compound; space group; functional; result
YbAg3Al2; Cmmm; DFT (r2SCAN); "bare conduction-electron plasma energy E_p 4.79 eV; minimum unscreened ħω_p over polarizations 4.43 eV; lowest plasmon energy ħω_pl 10.90 eV; −ε′/ε″ (633 nm) 0.46; solar absorptance α_s (opaque) 33 %; fraction of daylight transmitted by a 10-nm-thick film 35 %"
La5Sn3Cl; P6_3/mcm; DFT (r2SCAN); bulk modulus 56 GPa
NaAuUS3; Cmcm; DFT (r2SCAN); net spin moment 0.0 Bohr magnetons per atom
La2AuGa2; C2/m; DFT (r2SCAN); "⟨q_Bader⟩(La) 1.43 e; ⟨q_Bader⟩(Au) -1.33 e; ⟨q_Bader⟩(Ga) -0.77 e"
La6As5S; C2/m; r²SCAN+rVV10; "bare conduction-electron plasma energy E_p 2.85 eV; minimum unscreened ħω_p over polarizations 2.79 eV; lowest plasmon energy ħω_pl 0.88 eV; optical transparency window width ΔE above the plasmon 0.42 eV; solar absorptance α_s (opaque) 67 %; fraction of daylight transmitted by a 10-nm-thick film 48 %"
CaScIr; P4/nmm; DFT (r2SCAN); "ω_p 2.54 eV; rms band velocity at the Fermi level 4.28 ×10⁵ m/s; electrical resistivity times electron MFP 34.2 ×10⁻¹⁶ Ω m²; minimum plasma energy ħω_p 2.41 eV; maximum plasma energy ħω_p 2.61 eV; resistivity scaling figure of merit ρλ for the best axis 33.6 ×10⁻¹⁶ Ω m²"
C12H8Cl2N4Pd; P2_1/c; r²SCAN+rVV10; "electron density-of-states effective mass 7.0 m_0; 300 K effective density of conduction-band states N_C 4.7e+20 cm^-3; energy separation to the next conduction band 0.00 eV; hole effective mass 4.0 m_0; m_h* (DOS) 4.7 m_0; effective valence band density of states (300 K) 2.5e+20 cm^-3"
LaRuSn; C2/m; DFT (r2SCAN); stiffness matrix element C46 5.4 GPa
Ag2ZnAl2; C2/c; DFT (r2SCAN); E_f 0.0 eV per atom
FeRuRh6; P4/mmm; DFT (r2SCAN); "⟨q_Bader⟩(Fe) 0.77 e; ⟨q_Bader⟩(Ru) 0.25 e; ⟨q_Bader⟩(Rh) -0.17 e"
ScMo; P4/nmm; DFT (r2SCAN); "stiffness matrix element C11 250 GPa; stiffness matrix element C12 44.9 GPa; stiffness matrix element C13 57.3 GPa; stiffness matrix element C33 121 GPa; stiffness matrix element C44 53.4 GPa; stiffness matrix element C66 33.9 GPa"
Na2CeSnBr8; P2/m; r²SCAN+rVV10; Fermi-level density of states 0.71 per eV per atom
Li2PbSnSeS3; Cm; DFT (r2SCAN); "valence-band hole effective mass at an angle of 17° to c 0.46 m_0; b-axis hole mass m_h,b 0.71 m_0; hole effective mass at 17° from the normal to the bc plane 1.8 m_0"
Cs3Bi3NpSe8; R-3m; r²SCAN+rVV10; "electron eff. mass (ab plane) 7.9 m_0; effective electron mass in the c direction 15 m_0"
Ca3Cu6P5; Pmmn; DFT (r2SCAN); "average atomic basin volume of calcium from Bader analysis 12.8 Å^3; average atomic basin volume of copper from Bader analysis 13.0 Å^3; average atomic basin volume of phosphorus from Bader analysis 21.2 Å^3"
MnNi2Zn; Fm-3m; DFT (r2SCAN); "ε″ (interband, 3 eV) 10; ε″ (interband, 5 eV) 5.9"